First-principles data

HSE06+rVV10 on r2SCAN+rVV10 geometries predicts that single Ti atom on suspended pristine graphene, 6% biaxial tension applied (remark: not checked against measurements) has a barrier to pass through the sheet from where it lands of 4.64 eV.